Simulation summary

LiMg2ReN4 in Pmn21, at 300 K; r2SCAN; 50% quantile of the κL-weighted phonon frequency distribution: 71 1/cm; 90% quantile of the κL-weighted phonon frequency distribution: 203 1/cm
CaCuAs2O7 in P21/c; r2SCAN; As rms displacement from equilibrium along a, ⟨u_a²⟩^(1/2), at 298 K: 0.073 Å; u_rms(As) along b at 298 K: 0.070 Å; rms thermal displacement of As atoms parallel to c at 298 K: 0.075 Å; O rms displacement from equilibrium along a, ⟨u_a²⟩^(1/2), at 298 K: 0.103 Å; u_rms(O) along b at 298 K: 0.093 Å; rms thermal displacement of O atoms parallel to c at 298 K: 0.108 Å
M-TbTaO4; r2SCAN; one-dimensional r.m.s. amplitude of vibration of terbium atoms at 0 K: 0.030 Å; one-dimensional r.m.s. amplitude of vibration of tantalum atoms at 0 K: 0.027 Å; one-dimensional r.m.s. amplitude of vibration of oxygen atoms at 0 K: 0.054 Å
Nb5GaSb2 in I4/mcm, Sb 3d5/2 core level; HSE06; electron binding energy with the Fermi level taken as zero: 525.60 eV